Simulation summary

r²SCAN+rVV10 run on β-Si3N4(0001) with 6.0 NH2 and 6.0 NH per nm², reaction N-H* + Zr(MeCp)2Me(OMe) → N-Zr(MeCp)2(OMe)* + CH4 (first ligand exchange), 1.50 nm² cell (remark: not checked against measurements) finished: E_ads before reaction (negative = bound) = -0.79 eV, E(separated products) − E(separated reactants) = -1.13 eV, net energy change from isolated reactants to isolated products at the most favorable site examined = -1.43 eV, energy change on going from infinitely separated reactants to surface-bound products, before any desorb = -1.30 eV, ΔE for desorption of the volatile product = 0.18 eV
HSE06-D3(BJ)//r²SCAN+rVV10 run on Ge(100) 2×1 with both atoms of every dimer bearing one Br, etch step (*Ge)2(*GeBr)GeBr + Cl(g) → (*Ge)2GeBrCl + *GeBr• (Cl• breaking the Ge-Ge dimer bond), 1.28 nm² supercell (remark: not checked against measurements; without the halogen atom's spin-orbit coupling) finished: reactant adsorption energy before reaction (negative means binding) = -0.41 eV, reaction energy with the separated reactants as the zero of energy = -1.31 eV, E_rxn at the lowest-energy site found, separated reactants → product = -1.39 eV
RPBE//r²SCAN+rVV10 run on monoclinic HfO2(-111) ALD starting surface with 2.3 terminal hydroxyls and 2.3 bridging hydroxyls (OH) per nm², reaction O-W(NtBu)2(NMe2)* + H2O → O-W(NtBu)2(OH)* + HNMe2 (co-reactant's ligand exchange; following O-H* + W(NtBu)2(NMe2)2 → O-W(NtBu)2(NMe2)* + HNMe2; the grafted W is bonded to two O of the surface), 1.31 nm² supercell (remark: not checked against measurements) finished: reactant adsorption energy (negative if bound) = -0.55 eV, energy of reaction between isolated reactants and isolated products = -1.17 eV, reaction energy for the lowest-energy site found, between separated reactants and separated products = -1.29 eV, reaction energy excluding product desorption (separated reactants to adsorbed products) = -0.46 eV, energy cost of desorbing the gaseous product from the surface = -0.71 eV
RPBE//r²SCAN+rVV10 run on hydroxylated anatase TiO2(001), with 4.7 terminal OH per nm², reaction O-H* + Ti(OtBu)4 → O-Ti(OtBu)3* + tBuOH (first ligand exchange), 1.28 nm² cell (remark: not checked against measurements; crowded by its periodic images) finished: reactant adsorption energy (negative if bound) = 0.56 eV
r²SCAN+rVV10 run on α-cristobalite SiO2(101) slab with 4.9 surface NH2 sites per nm², reaction N-H* + WF6 → N-WF5* + HF (first ligand exchange), cell area 1.63 nm² (remark: not checked against measurements; the surface is metastable, as it has a lower form) finished: E_ads before reaction (negative = bound) = -0.93 eV, E(separated products) − E(separated reactants) = 0.31 eV, net energy change from isolated reactants to isolated products at the most favorable site examined = 0.17 eV, energy change on going from infinitely separated reactants to surface-bound products, before any desorb = -0.49 eV, ΔE for desorption of the volatile product = 0.81 eV
HSE06-D3(BJ)//r²SCAN+rVV10 run on bare monoclinic ZrO2(001) slab, etch step CF4(g) → CF3 (on 1 O and 1 Zr) + F (on 2 Zr) (CF4 breaking its C-F bond), cell area 1.07 nm² (remark: not checked against measurements; the surface is metastable, as it has a lower form) finished: E_ads of the reactant (negative if bound) = -0.25 eV, product energy minus the sum of the isolated reactant energies = -3.02 eV
RPBE//r²SCAN+rVV10 run on GaF3(01-12) with one added GaF3 unit, ligand transfer F* + AlCl(CH3)2 → CH3* + AlFCl(CH3), which hands CH3 to the added Ga atom (originally bonded to 6 F), 2.01 nm² supercell (remark: not checked against measurements) finished: reactant adsorption energy before reaction (negative means binding) = -1.07 eV, E_rxn, isolated reactants to isolated products = -1.53 eV, E(adsorbed products) − E(separated reactants) = -1.19 eV, desorption energy of the gaseous reaction product = -0.34 eV
HSE06-D3(BJ)//r²SCAN+rVV10 run on H-terminated InN(000-1), reaction GaCl3(g) + H* → GaCl2* + HCl(g) (exchange with a surface group; the molecule's Cl atom bonds to the surface group's H atom, and the rest of the molecule stays on the surface) at a surface N atom, fractional H surface coverage 0.75, slab supercell with 1.30 nm² surface area per side (remark: not checked against measurements) finished: reactant adsorption energy (negative if bound) = -3.79 eV, energy of reaction between isolated reactants and isolated products = -0.38 eV, reaction energy excluding product desorption (separated reactants to adsorbed products) = -0.81 eV, energy cost of desorbing the gaseous product from the surface = 0.44 eV